DFT results

crystal & space group & functional & m$_e$* [m0] \\
\hline
Na$_3$NbSe$_4$ & #217 & r2SCAN & 0.96 \\
CdGaAlSeS$_2$Te & #1 & vdW-DF3-opt2 & 0.18 \\
LaYO$_4$ & #1 & PBEsol & 0.69 \\
InSiTe$_3$ & #12 & r2SCAN+rVV10 & 0.50 \\